- amorphous SiO2 with 4.1 Si-CH3 per nm², etch step (*O)2Si(CH3)2 + HF(g) + HF(g) → (*O)SiF(CH3)2 + *OH + HF(g) (HF breaking the Si-O back bond, with a second HF as the proton's relay), at the Si that starts bonded to O at 1.64, O at 1.65, C at 1.84 and C at 1.85 Å, whose 1.65 Å bond breaks, 1.45 nm² cell: HSE06-D3(BJ)//r2SCAN+rVV10 with a ωB97M-V cluster correction (remark: not checked against measurements; a better way to the gas may need less; may include the release of crowding strain; one patch of a glass that a learned potential made; one site of one small amorphous model) desorption energy of the gaseous product 0.18 eV
- mixed OH- and H-terminated Si(100)-(2×1), one of each on every dimer, OH all on one side of the dimer row, reaction O-H* + O-Si(SiCl3)Cl2* → (O)2Si(SiCl3)Cl* + HCl (later ligand exchange; following O-H* + Si2Cl6 → O-Si(SiCl3)Cl2* + HCl; the grafted Si is bonded to one O of the surface; SiCl3 = trichlorosilyl), slab model with a 1.18 nm² lateral cell: r2SCAN+rVV10 (remark: not checked against measurements; includes a rearrangement after desorption; may be largely strain) desorption energy of the gaseous product -0.19 eV
- β-Si3N4(0001) with 6.0 OH and 6.0 NH per nm², etch step (*N)2(*NH)SiF + HF(g) + NH3(g) → (*N)(*NH)SiF2 + *NH + NH3(g) (HF breaking the Si-N back bond (to *N), with NH3 as the proton's relay), 1.50 nm² cell: RPBE//r2SCAN+rVV10 (remark: not checked against measurements; a better way to the gas may need less; the surface is metastable, as it has a lower form) desorption energy of the gaseous product 0.15 eV
- Cl-covered Mo(110) (0.9 Cl atoms per nm² on the terrace), etch step *MoOCl2 + *Cl → MoOCl3(g) (the Mo is an adatom, and takes Cl from the terrace), periodic surface cell, 1.12 nm² in area: rev-vdW-DF2//r2SCAN+rVV10 (remark: not checked against measurements; a structure isn't fully relaxed; the open-shell product is less sure) desorption energy of the gaseous product (from its lowest adsorbed form found) 5.22 eV